DFT results

We ran RPBE ΔSCF on r2SCAN+rVV10 geometries on a surface Cu atom (bonded to 9 Cu, and to Ti of the adsorbate; level with the adsorbate-free surface's top heavy atom) beside intact adsorbed Ti(OMe)4 on bare Cu(111) (coverage 1.14 per nm²) (remark: its lab check passed, but had no case like this) and found that its Cu 2p3/2 BE (vs. EF, one-point calibration to experiment) is 932.62 eV and its EB(Cu 2p3/2) − EB(substrate Cu 2p3/2) is -0.19 eV.
We ran LAK with a full core hole on r2SCAN geometries on a hydroxyl's O at interstitial H (charge +1) in non-crystalline In-Zn oxide of metal composition In:Zn = 1:5 (remark: such values missed their lab check; a learned potential made the glass; some sites include a lasting rearrangement of the glass) and found that its avg. O K-edge XAS ΔE_onset (27 sites, ref. same atom without defect) is 1.67 eV, its defect-induced shift of the O K-edge XAS onset for the same atom (lowest of 27 sites) is 0.63 eV, its O K-edge absorption onset shift relative to the same atom without the defect, maximum over 27 sites is 2.28 eV, its 1σ spread in the O K-edge onset shift across 27 sites is 0.41 eV, its O K-edge onset shift relative to the same atom without the defect, averaged over the 6 sites bonded to 1 In and 2 Zn is 1.91 eV and its ΔE_onset(O K-edge), defect minus pristine at the same atom, mean of 19 sites bonded to 3 Zn is 1.60 eV.
We ran RPBE//r2SCAN+rVV10 on the reaction O-H* + YCp3 → O-Y(C5H5)2* + CpH (first ligand exchange) on hydroxylated Al2O3(0001) of the α phase, with 15.3 bridging OH groups per nm² (in-plane supercell area of 1.37 nm²) (remark: not checked against measurements; a ligand has slipped in that state) and found that its energy of adsorption of the unreacted species (exothermic taken as negative) is 1.43 eV.
We ran PBEsol on HSE06 geometries on an Ag_Zn-N_O pair in zinc oxide (charge +2, spin 1, about Cs symmetry, nucleus: O with 3 Zn at 1.92 to 1.94 Å and 1 Ag at 2.25 Å, 3.24 Å from the atom with the most spin, mean of 2 alike) and found that its a_iso(¹⁷O) is -10.1 MHz, its ¹⁷O anisotropic hfi parameter (A∥ − a)/2 is -3.56 MHz, its nuclear quadrupole coupling constant of ¹⁷O is 2.02 MHz and its integrated spin magnetization in the atom's Voronoi volume is 0.045 electrons.